Computed values

Ag2SbF8 (C2/m), (001) surface, 8.8 Å film by SevenNet-l3i5 (machine-learned potential) => specific surface energy 0.1 J/m^2
V8W(101) surface (I4/mmm), 8.5 Å thick by r²SCAN+D3(BJ) => specific surface energy 3.4 J/m^2